DFT results

* SrCuGa2Al in No. 119: r²SCAN Sr 4d partial density of states at the Fermi level per eV per Sr atom 0.33, Cu 3d partial density of states at the Fermi level per eV per Cu atom 0.11, Ga 4s partial density of states at the Fermi level per eV per Ga atom 0.027, Ga 4p partial density of states at the Fermi level per eV per Ga atom 0.40, Al 3p partial density of states at the Fermi level per eV per Al atom 0.19
* ZrNiAs in No. 194: r²SCAN Zr 4d partial density of states at the Fermi level per eV per Zr atom 0.14, Ni 3d partial density of states at the Fermi level per eV per Ni atom 0.10, As 4s partial density of states at the Fermi level per eV per As atom 0.003, As 4p partial density of states at the Fermi level per eV per As atom 0.020
* Cu3AgIn in No. 12: r²SCAN Cu 3d partial density of states at the Fermi level per eV per Cu atom 0.080, Ag 4d partial density of states at the Fermi level per eV per Ag atom 0.049, In 5s partial density of states at the Fermi level per eV per In atom 0.075, In 5p partial density of states at the Fermi level per eV per In atom 0.43
* ZnSnBiSb in No. 160: r2SCAN+rVV10 Zn 3d partial density of states at the Fermi level per eV per Zn atom 0.009, Sn 5s partial density of states at the Fermi level per eV per Sn atom 0.062, Sn 5p partial density of states at the Fermi level per eV per Sn atom 0.055, Bi 6s partial density of states at the Fermi level per eV per Bi atom 0.004, Bi 6p partial density of states at the Fermi level per eV per Bi atom 0.30, Sb 5s partial density of states at the Fermi level per eV per Sb atom 0.018
* Cr3Ni12Zn in No. 123: r²SCAN Cr 3d partial density of states at the Fermi level per eV per Cr atom 1.08, Ni 3d partial density of states at the Fermi level per eV per Ni atom 0.92, Zn 3d partial density of states at the Fermi level per eV per Zn atom 0.011
* Zr2Pt3Ga5 in No. 36: r²SCAN Zr 4d partial density of states at the Fermi level per eV per Zr atom 0.76, Pt 5d partial density of states at the Fermi level per eV per Pt atom 0.18, Ga 4s partial density of states at the Fermi level per eV per Ga atom 0.038, Ga 4p partial density of states at the Fermi level per eV per Ga atom 0.25
* CrNi5Zn4 in No. 123: r²SCAN Cr 3d partial density of states at the Fermi level per eV per Cr atom 1.02, Ni 3d partial density of states at the Fermi level per eV per Ni atom 0.53, Zn 3d partial density of states at the Fermi level per eV per Zn atom 0.009
* HfTe3 in No. 11: r2SCAN+rVV10 Hf 5d partial density of states at the Fermi level per eV per Hf atom 0.18, Te 5s partial density of states at the Fermi level per eV per Te atom 0.015, Te 5p partial density of states at the Fermi level per eV per Te atom 0.32
* Sc3NiCu2 in No. 65: r²SCAN Sc 3d partial density of states at the Fermi level per eV per Sc atom 0.65, Ni 3d partial density of states at the Fermi level per eV per Ni atom 0.36, Cu 3d partial density of states at the Fermi level per eV per Cu atom 0.10
* Cu8Al2Ge in No. 12: r²SCAN Cu 3d partial density of states at the Fermi level per eV per Cu atom 0.088, Al 3p partial density of states at the Fermi level per eV per Al atom 0.36, Ge 4s partial density of states at the Fermi level per eV per Ge atom 0.065, Ge 4p partial density of states at the Fermi level per eV per Ge atom 0.48
* Sc3Cu8 in C2/m: r²SCAN Sc 3d partial density of states at the Fermi level per eV per Sc atom 0.74, Cu 3d partial density of states at the Fermi level per eV per Cu atom 0.088
* Na2PdP in Cmcm: r²SCAN Pd 4d partial density of states at the Fermi level per eV per Pd atom 0.55, P 3p partial density of states at the Fermi level per eV per P atom 1.27
* Sc4ZrIn in No. 47: r²SCAN Sc 3d partial density of states at the Fermi level per eV per Sc atom 0.97, Zr 4d partial density of states at the Fermi level per eV per Zr atom 0.93, In 5s partial density of states at the Fermi level per eV per In atom 0.023, In 5p partial density of states at the Fermi level per eV per In atom 0.28
* Cu5Au2Zn4 in No. 12: r²SCAN Cu 3d partial density of states at the Fermi level per eV per Cu atom 0.089, Au 5d partial density of states at the Fermi level per eV per Au atom 0.066, Zn 3d partial density of states at the Fermi level per eV per Zn atom 0.007
* Ir3PdGa4 in P4/mmm: r²SCAN Ir 5d partial density of states at the Fermi level per eV per Ir atom 0.52, Pd 4d partial density of states at the Fermi level per eV per Pd atom 0.33, Ga 4s partial density of states at the Fermi level per eV per Ga atom 0.080, Ga 4p partial density of states at the Fermi level per eV per Ga atom 0.17
* Pd5Cu2Bi in No. 139: r²SCAN Pd 4d partial density of states at the Fermi level per eV per Pd atom 0.44, Cu 3d partial density of states at the Fermi level per eV per Cu atom 0.24, Bi 6s partial density of states at the Fermi level per eV per Bi atom 0.060, Bi 6p partial density of states at the Fermi level per eV per Bi atom 0.74
* CaZn3Ga2 in Immm: r²SCAN Ca 3d partial density of states at the Fermi level per eV per Ca atom 0.32, Zn 3d partial density of states at the Fermi level per eV per Zn atom 0.009, Ga 4s partial density of states at the Fermi level per eV per Ga atom 0.025, Ga 4p partial density of states at the Fermi level per eV per Ga atom 0.38
* CaNb4O6 in No. 123: r²SCAN Ca 3d partial density of states at the Fermi level per eV per Ca atom 0.034, Nb 4d partial density of states at the Fermi level per eV per Nb atom 0.46, O 2p partial density of states at the Fermi level per eV per O atom 0.044
* La8Bi3Te4Se in No. 166: r2SCAN+rVV10 La 5d partial density of states at the Fermi level per eV per La atom 0.64, La 4f partial density of states at the Fermi level per eV per La atom 0.13, Bi 6s partial density of states at the Fermi level per eV per Bi atom 0.002, Bi 6p partial density of states at the Fermi level per eV per Bi atom 0.091, Te 5s partial density of states at the Fermi level per eV per Te atom 0.004, Te 5p partial density of states at the Fermi level per eV per Te atom 0.057
* SrIrCl6 in C2/c: r2SCAN+rVV10 Sr 4d partial density of states at the Fermi level per eV per Sr atom 0.036, Ir 5d partial density of states at the Fermi level per eV per Ir atom 1.84, Cl 3p partial density of states at the Fermi level per eV per Cl atom 0.25
* WPt9Ga2 in No. 123: r²SCAN W 5d partial density of states at the Fermi level per eV per W atom 1.51, Pt 5d partial density of states at the Fermi level per eV per Pt atom 0.43, Ga 4s partial density of states at the Fermi level per eV per Ga atom 0.012, Ga 4p partial density of states at the Fermi level per eV per Ga atom 0.080
* Ni2SbAs3 in Pm: r²SCAN Ni 3d partial density of states at the Fermi level per eV per Ni atom 0.43, Sb 5s partial density of states at the Fermi level per eV per Sb atom 0.061, Sb 5p partial density of states at the Fermi level per eV per Sb atom 0.27, As 4s partial density of states at the Fermi level per eV per As atom 0.056, As 4p partial density of states at the Fermi level per eV per As atom 0.29
* Sr3Ga3Si2 in Cmcm: r²SCAN Sr 4d partial density of states at the Fermi level per eV per Sr atom 0.41, Ga 4s partial density of states at the Fermi level per eV per Ga atom 0.032, Ga 4p partial density of states at the Fermi level per eV per Ga atom 0.30, Si 3p partial density of states at the Fermi level per eV per Si atom 0.13
* Ba3Sn2Sb4 in No. 12: r2SCAN+rVV10 Ba 5d partial density of states at the Fermi level per eV per Ba atom 0.13, Sn 5s partial density of states at the Fermi level per eV per Sn atom 0.096, Sn 5p partial density of states at the Fermi level per eV per Sn atom 0.13, Sb 5s partial density of states at the Fermi level per eV per Sb atom 0.011, Sb 5p partial density of states at the Fermi level per eV per Sb atom 0.23